{"compound": "Li2InPTe", "space_group": "P4/mmm", "method": "PET-OMat-S (machine-learned potential)", "lowest ω_opt(Γ) (< 0 if imaginary) [1/cm]": 45.23}
{"compound": "Ga2TeSe", "system": "sheet, +1.5% uniaxial strain along a shortest lattice vector", "method": "DFT (PBE)", "lowest ω_opt(Γ) (< 0 if imaginary) [1/cm]": 47.79}
{"compound": "β-tin Si", "space_group": "I41/amd", "system": "+1.5% uniaxial strain along [110]", "method": "MACE-MPA-0 (machine-learned potential)", "lowest ω_opt(Γ) (< 0 if imaginary) [1/cm]": 137.8}
{"compound": "LiCdAuSn", "space_group": "F-43m", "method": "DFT (r2SCAN)", "lowest ω_opt(Γ) (< 0 if imaginary) [1/cm]": 83.95}